Computed values

crystal & space group & case & functional & volume [Å³ per atom] \\
\hline
ordered K$_{0.5}$Rb$_{0.5}$Au & Fm-3m, #225 & -2.4% biaxial strain in the (001) plane & LDA & 27 \\
LiCaIn2 & F-43m & - & PBEsol & 23 \\